Calculated properties

When CoNi7 (space group Fm-3m) is calculated with PET-OMat-S (machine-learned potential) (remark: without LO-TO splitting), the ω_max(Γ) is 298 cm^-1.
We ran DFT-HSE06 on BaRh2GeAs (space group I4mm) (+3% biaxial strain in the (001) plane, other dimensions held) (remark: without LO-TO splitting) and found that its ω_max(Γ) is 239 cm^-1.
When Cs2KZrOH5 (space group I4mm) is calculated with DFT-PBEsol (remark: without LO-TO splitting), the ω_max(Γ) is 1444 cm^-1.
We ran PET-MAD-S 1.6 (machine-learned potential) on InNbF6 (space group Fm-3m) (remark: without LO-TO splitting) and found that its ω_max(Γ) is 666 cm^-1.
We ran DFT (LDA) on B2 FeV (remark: without LO-TO splitting) and found that its ω_max(Γ) is 195 cm^-1.
When Sn2PtS3Se3 (space group Cm) (+2% biaxial strain in the (001) plane, other dimensions held) is calculated with rVV10 (remark: without LO-TO splitting), the ω_max(Γ) is 291 cm^-1.
We ran GFN1-xTB (tight binding) on Ga3AlBP5 (space group Imm2) (remark: without LO-TO splitting) and found that its ω_max(Γ) is 576 cm^-1.
We ran rVV10 on W2Ti2S7Se (space group P3m1) (under biaxial strain of +3% in the (0001) plane, other dimensions fixed) (remark: without LO-TO splitting) and found that its ω_max(Γ) is 389 cm^-1.
We ran PET-OMat-S (machine-learned potential) on Nd2Ni2GeSi (space group P-6m2) (remark: without LO-TO splitting) and found that its ω_max(Γ) is 314 cm^-1.
We ran DFT-PBEsol on Mg3Zn2O5 (space group C2/m) ((010) biaxial strain, ε = -0.75%) (remark: without LO-TO splitting) and found that its ω_max(Γ) is 556 cm^-1.
We ran DFT-HSE06 on RhGeO4 (space group Cmmm) (under uniaxial strain of +2% in the [010] direction) (remark: without LO-TO splitting) and found that its ω_max(Γ) is 803 cm^-1.
We ran DFT-r2SCAN on Hf3Ga (space group Pm-3n) (remark: without LO-TO splitting) and found that its ω_max(Γ) is 223 cm^-1.